- InAl3As4 [P-43m], Li on In's site, an ordered alloy, with the pure elements as reservoirs: HSE06 (remark: not checked against measurements) formation energy with Fermi level in mid gap 0.71 eV, most stable charge with Fermi level in mid gap -2 e, formation energy with Fermi level at valence band top (charge 0) 2.06 eV, formation energy with Fermi level at valence band top (charge -2) 2.87 eV
- Al4Sb3As [P-43m, No. 215], point defect Si_Al, ordered compound, μ_i set to the pure elements: HSE06 (remark: not checked against measurements) formation energy with Fermi level in mid gap 1.27 eV, most stable charge with Fermi level in mid gap 1 e, formation energy with Fermi level at valence band top (charge +1) 0.56 eV
- Ga7AlAs8 [F-43m, No. 216], point defect Ni_Al, ordered compound, μ_i set to the pure elements: HSE06 (remark: a hybrid suits this metal reservoir poorly; not checked against measurements) formation energy with Fermi level in mid gap 1.46 eV, most stable charge with Fermi level in mid gap -1 e, formation energy with Fermi level at valence band top (charge 0) 1.95 eV, formation energy with Fermi level at valence band top (charge -1) 2.20 eV, formation energy with Fermi level at valence band top (charge -2) 3.51 eV
- InAl3P4 [P-43m, No. 215], point defect Mn_Al, ordered compound, μ_i set to the pure elements: r²SCAN with HSE06 band edges (remark: not checked against measurements) formation energy with Fermi level in mid gap 1.04 eV, most stable charge with Fermi level in mid gap -1 e
- MgZnO2 [Pmc2_1, No. 26], point defect W_Zn, ordered compound, μ_i set to the pure elements: r²SCAN with HSE06 band edges (remark: an unsure finite-size correction; not checked against measurements) formation energy with Fermi level in mid gap 0.58 eV, most stable charge with Fermi level in mid gap 3 e
- YAl3N4 [Cm, No. 8], point defect Pt_Y, ordered compound, μ_i set to the pure elements: r²SCAN with HSE06 band edges (remark: not checked against measurements) formation energy with Fermi level in mid gap 5.41 eV, most stable charge with Fermi level in mid gap 0.00 e
- luzonite Ga3AlAs4 [P-43m], interstitial Ni, an ordered alloy, with the pure elements as reservoirs: r²SCAN with HSE06 band edges (remark: a lower state may be missing; not checked against measurements) formation energy with Fermi level in mid gap 1.55 eV, most stable charge with Fermi level in mid gap 0.00 e
- Zn2SnO4 [P4122], In on Sn's site, with the pure elements as reservoirs: r²SCAN with HSE06 band edges (remark: not checked against measurements) formation energy with Fermi level in mid gap 1.66 eV, most stable charge with Fermi level in mid gap -1 e
- B-Nb2O5, point defect W_i, each chemical potential set to the energy per atom of the pure element: r²SCAN with HSE06 band edges (remark: a lower state may be missing; an unsure finite-size correction; the guest may have taken a host atom's site; not checked against measurements) formation energy with Fermi level in mid gap -5.29 eV, most stable charge with Fermi level in mid gap 6 e
- zinc-blende InSb [F-43m, No. 216], point defect Sc_In, each chemical potential set to the energy per atom of the pure element: HSE06 (remark: an unsure finite-size correction; a hybrid suits this metal reservoir poorly; not checked against measurements) formation energy with Fermi level in mid gap -0.60 eV, most stable charge with Fermi level in mid gap 0.00 e, formation energy with Fermi level at valence band top (charge 0) -0.60 eV
- MgZnSe2 [P-4m2, No. 115], point defect Mo_i, ordered compound, μ_i set to the pure elements: HSE06 (remark: a lower state may be missing; a hybrid suits this metal reservoir poorly; not checked against measurements) formation energy with Fermi level in mid gap 3.51 eV, most stable charge with Fermi level in mid gap 2 e, formation energy with Fermi level at valence band top (charge +3) -0.24 eV, formation energy with Fermi level at valence band top (charge +2) 0.56 eV, formation energy with Fermi level at valence band top (charge +1) 2.17 eV, formation energy with Fermi level at valence band top (charge 0) 4.74 eV
- Ge4Se3S [P-1, No. 2], point defect P_i, ordered compound, μ_i set to the pure elements: r²SCAN+rVV10 with HSE06 band edges (remark: a lower state may be missing; not checked against measurements) formation energy with Fermi level in mid gap 1.02 eV, most stable charge with Fermi level in mid gap -1 e